Computed values

When a (001) slab of double perovskite Sr$_{2}$CaWO$_{6}$ (P2$_{1}$/c) (against: GaN) is calculated with band alignment (HSE06, as a correction to r²SCAN) (remark: from the mean of two faces 1.3 eV apart; about 1.7 eV less on a face of like energy), the conduction-band discontinuity ΔE$_{C}$ with respect to GaN (HSE06 hybrid functional) is 1.74 eV.